* clean Ru(0001) surface, band of the bend of CH bonded to two C and Ru (mixed with the C-C stretch of CH bonded to two C and Ru; the highest in wavenumber of 6 such; 2 modes per cell) at the reacting site before the step C5H5* → C5H4* + H* (earlier: Cp is adsorbed alone), 1.0 nm² surface cell: r²SCAN+rVV10 relative contribution of the named vibration to the band 51 %
* a free-standing (001) film of 4 cation layers cut from polar orthorhombic (Pca21) Hf0.5Zr0.5O2, polar axis c, Hf and Zr in alternate planes, with 2 H2O taken up on each face per 26 Å² cell: HSE06 on r²SCAN+rVV10 geometries (remark: not checked against measurements) relative energy of the parent bulk polymorph, referenced to bulk monoclinic P21/c 67.1 meV per cation
* zircon-type HfSiO4, nitrogen–silicon complex (N_O–Si_Hf), charge -2, spin 1/2, about C1 symmetry, nucleus: Hf with 7 O at 2.12 to 2.29 Å and 1 N at 2.15 Å, 3.05 Å from the atom with the most spin: HSE06 (remark: the isotropic part lacks core polarization) ¹⁷⁷Hf A-tensor eigenvalue of smallest magnitude 7.44 MHz, ¹⁷⁷Hf HFC principal value Aii (second largest in magnitude) 7.99 MHz, ¹⁷⁷Hf HFC principal value Aii (greatest in magnitude) 8.35 MHz
* AuAl2 [No. 225], titanium incorporated on the gold sublattice (Ti_Au): r2SCAN (remark: not checked against measurements) solution energy of Ti relative to bulk Ti and bulk Au 3.66 eV
* Zn atom inserted into amorphous Ru50Zr50, initially placed in the largest voids and relaxed, averaged over sites: r2SCAN (remark: this method missed its lab check; a learned potential made the glass; single hops understate the barrier to diffusion) smallest single-jump activation barrier 0.82 eV
* bare Ag(111), surface Ag atom (bonded to 9 Ag, and to Cl of the adsorbate; level with the adsorbate-free surface's top heavy atom; one of 3 alike) beside the adsorbed product of the step TiCl4 → TiCl3* + Cl*, coverage 0.87 per nm²: r²SCAN on r²SCAN+rVV10 geometries (remark: the product may have lower forms) ground-state Bader charge of Ag 0.13 e, net Bader charge of the core-ionized silver atom, core-hole charge included 0.56 e, range of initial-state Ag 3d5/2 core-level shifts among like atoms (max − min) 0.07 eV
* bare Cu(100) surface, ordered monolayer of the alkyne C12H5F17 (R-C≡CH → RCC* + ½ H2, R = 1H,1H,2H,2H-perfluorodecyl): r²SCAN+rVV10 on rev-vdW-DF2 geometries (remark: this kind of calculation missed its lab check) SAM packing density with the lowest energy per adsorbate (2.25 vs 2.63 vs 3.16) 3.16 molecules/nm²
* amorphous oxide of Ga and Zn in the atomic ratio 1:2, O atom (of a hydroxyl; neighbours Ga at 1.92 Å (which has 4 O), Zn at 2.01 Å (4 O), Zn at 2.28 Å (5 O); H at 1.025 Å; 1.02 Å from the defect) at interstitial H (charge +1; as a hydroxyl; nearest metals Ga at 2.2 Å, Ga at 2.4 Å, Zn at 2.5 Å, Zn at 2.7 Å and Zn at 2.9 Å): LAK ΔSCF on r²SCAN geometries (remark: a learned potential made the glass; without the cell's charged background, about 0.2 eV higher per unit of positive charge) EB(O 1s) − ⟨EB(O 1s, defect-free film)⟩ 1.21 eV